At the PBEsol level, Al2 In3 Sb5 [Imm2] shows a formation energy of -0.08 eV/atom.

At the PBE level, Hf1 Zr1 [P-6m2] shows a formation energy of 0.00 eV/atom.

At the PET-OMAD-S+D3(BJ) (machine-learned potential) level, Bi1 Sb5 Te6 [P3m1] (remark: without LO-TO splitting) shows a highest zone-center phonon frequency of 171 cm-1.

At the r2SCAN level, Ga5AlAs5P [P3m1] (remark: doubtful: it includes the strain energy of another functional's geometry) shows a formation energy of -0.48 eV/atom.